First-principles data

intermetallic LaRu2Ga3 in P6/mmm was studied in DFT (PBEsol), where its ρ(300 K) equals 39.7 μΩ cm.